Calculations on an O atom (bonded to 1 In and 3 Zn; 3.78 Å from the defect) at an O vacancy (charge +2; the missing O was bonded to 2 In and 2 Zn; nearest metals Zn at 2.3 Å, In at 2.4 Å, Zn at 2.5 Å, In at 2.6 Å and Zn at 3.0 Å) in amorphous In-Ga-Zn oxide (In:Ga:Zn = 5:1:6) with HSE06 on r²SCAN geometries (remark: such values missed their lab check; a learned potential made the glass) yield a quadrupole coupling C_Q of ¹⁷O of -1.55 MHz.
With r2SCAN, we obtain for an O atom (bonded to 2 In and 1 Zn at 2.04 to 2.08 Å) in amorphous InZnO_x (In/Zn = 5/1) (quenched structure 2, no defects) (remark: such values missed their lab check; a learned potential made the glass) a quadrupole coupling C_Q of ¹⁷O of 2.71 MHz and a field-gradient asymmetry η of 0.62.
Calculations on an O atom (bonded to 1 In, 2 Ga and 1 Zn; 3.73 Å from the defect) at interstitial H (charge -1; as a hydroxyl; nearest metals Zn at 2.4 Å, Zn at 2.5 Å, Zn at 2.6 Å, In at 3.3 Å and Ga at 3.4 Å) in low-density amorphous InGaZnO4 (5.53 g/cm³) with LAK on r²SCAN geometries (remark: such values missed their lab check; a learned potential made the glass; it may ionize in a larger cell; metals trap two of the electrons, and in HSE06 such forms are almost never as stable as charge +1; includes a lasting rearrangement of the glass) yield a quadrupole coupling C_Q of ¹⁷O of 2.48 MHz.
Calculations on an O atom (bonded to 3 Ga at 1.86 to 1.93 Å) in am-Ga2O3 (quenched structure 2, no defects) with HSE06 on r²SCAN geometries (remark: such values missed their lab check; a learned potential made the glass) yield a quadrupole coupling C_Q of ¹⁷O of 6.09 MHz.
Calculations on an O atom (bonded to 2 In and 2 Ga; 3.28 Å from the defect) at interstitial H (charge -1; as a hydroxyl; nearest metals Ga at 2.4 Å, Zn at 2.7 Å, Ga at 2.9 Å, In at 3.1 Å and In at 3.2 Å) in amorphous phase of In-Ga-Zn-O with 1:3:2 cation stoichiometry with HSE06 on r²SCAN geometries (remark: such values missed their lab check; a learned potential made the glass; metals trap two of the electrons, and in HSE06 such forms are almost never as stable as charge +1; includes a lasting rearrangement of the glass) yield a quadrupole coupling C_Q of ¹⁷O of -2.11 MHz.
With LAK on r²SCAN geometries, we obtain for an O atom (bonded to 4 In; 3.41 Å from the defect) at an O vacancy (charge +2; the missing O was bonded to 3 In; nearest metals In at 2.2 Å, In at 2.6 Å, In at 2.7 Å, In at 3.4 Å and In at 3.7 Å) in amorphous In2O3 (remark: such values missed their lab check; a learned potential made the glass; includes a lasting rearrangement of the glass) a quadrupole coupling C_Q of ¹⁷O of -1.69 MHz.
Calculations on an O atom (bonded to 3 In and 1 Zn at 1.93 to 2.27 Å) in amorphous InZnO_x (In/Zn = 1/1) (quenched structure 3, no defects) with LAK on r²SCAN geometries (remark: such values missed their lab check; a learned potential made the glass) yield a quadrupole coupling C_Q of ¹⁷O of 1.99 MHz.
Calculations on an O atom (bonded to 3 In at 2.04 to 2.16 Å) in amorphous phase of In-Ga-Zn-O with 10:1:1 cation stoichiometry (quenched structure 3, no defects) with r2SCAN (remark: such values missed their lab check; a learned potential made the glass) yield a quadrupole coupling C_Q of ¹⁷O of 4.52 MHz and a field-gradient asymmetry η of 0.45.
With LAK on r²SCAN geometries, we obtain for an O atom (bonded to 3 Ga at 1.85 to 1.90 Å) in amorphous GaZnO_x (Ga/Zn = 5/1) (quenched structure 1, no defects) (remark: such values missed their lab check; a learned potential made the glass) a quadrupole coupling C_Q of ¹⁷O of 5.94 MHz.
With r2SCAN, we obtain for an O atom (bonded to 3 In at 2.12 to 2.18 Å) in amorphous phase of In-Ga-Zn-O with 5:1:3 cation stoichiometry (quenched structure 1, no defects) (remark: such values missed their lab check; a learned potential made the glass) a quadrupole coupling C_Q of ¹⁷O of 4.23 MHz and a field-gradient asymmetry η of 0.53.
Calculations on an O atom (bonded to 2 In and 2 Zn; 3.68 Å from the defect) at an O vacancy (charge +2; the missing O was bonded to 1 In and 3 Zn; nearest metals Zn at 2.0 Å, Zn at 2.2 Å, In at 2.4 Å, Zn at 2.7 Å and Zn at 3.3 Å) in amorphous InZnO_x (In/Zn = 1/2) with HSE06 on r²SCAN geometries (remark: such values missed their lab check; a learned potential made the glass; includes a lasting rearrangement of the glass) yield a quadrupole coupling C_Q of ¹⁷O of 2.17 MHz.
With HSE06 on r²SCAN geometries, we obtain for an O atom (bonded to 4 Zn; 3.41 Å from the defect) at an O vacancy holding two H (charge +2; as one H on metal and a hydroxyl; the missing O was bonded to 3 In; nearest metals In at 2.1 Å, In at 2.2 Å, In at 2.9 Å, Zn at 3.5 Å and In at 3.6 Å) in amorphous InZnO_x (In/Zn = 1/5) (remark: such values missed their lab check; a learned potential made the glass) a quadrupole coupling C_Q of ¹⁷O of -1.32 MHz.
Calculations on an O atom (bonded to 1 In and 3 Zn; to 1 In and 4 Zn without the defect; 3.79 Å from the defect) at interstitial H (charge -1; as a hydroxyl; nearest metals In at 2.4 Å, Zn at 2.5 Å, Zn at 2.6 Å, Zn at 2.8 Å and Zn at 2.9 Å) in amorphous InZnO_x (In/Zn = 1/3) with r2SCAN (remark: such values missed their lab check; a learned potential made the glass; it may ionize in a larger cell; metals trap two of the electrons, and in HSE06 such forms are almost never as stable as charge +1; includes a lasting rearrangement of the glass) yield a quadrupole coupling C_Q of ¹⁷O of 1.96 MHz and a field-gradient asymmetry η of 0.41.
With r2SCAN, we obtain for an O atom (bonded to 3 In and 1 Ga at 1.90 to 2.30 Å) in amorphous InGaO_x (In/Ga = 3/1) (quenched structure 2, no defects) (remark: such values missed their lab check; a learned potential made the glass; the sign means little, as η is near 1) a quadrupole coupling C_Q of ¹⁷O of -2.01 MHz and a field-gradient asymmetry η of 0.95.
With LAK on r²SCAN geometries, we obtain for an O atom (bonded to 1 Ga and 3 Zn; 3.78 Å from the defect) at interstitial H (charge -1; as H on metal; nearest metals Zn at 1.7 Å, Ga at 1.8 Å, In at 2.6 Å, Ga at 3.2 Å and Zn at 3.2 Å) in amorphous phase of In-Ga-Zn-O with 3:1:2 cation stoichiometry (remark: such values missed their lab check; a learned potential made the glass; usually not the lowest form at this charge) a quadrupole coupling C_Q of ¹⁷O of -0.78 MHz.
Calculations on an O atom (bonded to 1 Ga and 2 Zn at 1.83 to 1.99 Å) in amorphous In-Ga-Zn oxide (In:Ga:Zn = 4:2:3) (defect-free, quenched sample 2) with HSE06 on r²SCAN geometries (remark: such values missed their lab check; a learned potential made the glass) yield a quadrupole coupling C_Q of ¹⁷O of 4.84 MHz.